Calculated properties

Crystal  Functional  net charge of the adsorbed species by Bader analysis [e]  Work function shift on adsorption at 1 adsorbate per 1.09 nm² [eV]  Largest harmonic frequency of the adsorbed species [cm⁻¹]
CCHCHCCCH2CC_ads on iridium (211)  rev-vdW-DF2  -0.88  -0.85  3096